Computed values

Within LDA, Se5Te (No. 5) (+3% (010) biaxial strain, out-of-plane dimension fixed) (remark: doubtful: the gap is so narrow that the bands may be crossed or inverted) is found to have a calculated E_gap of 0.11 eV.
MgHgSeTe (No. 25) was studied in PBE, where its a-axis lattice constant equals 4.520 Å, its lattice constant b equals 4.526 Å, its unit-cell parameter c equals 6.269 Å, its mass density equals 5.586 g/cc and its average nearest-neighbor distance ⟨dNN⟩ equals 2.700 Å.